compound, space group, functional, remark, energy of mixing from ZrMo2O8 and ZrW2O8 in the C2/c structure [meV/atom]
ordered ZrMo1.5W0.5O8, P1, hybrid DFT (HSE06), doubtful: it includes the strain energy of another functional's geometry, 0.220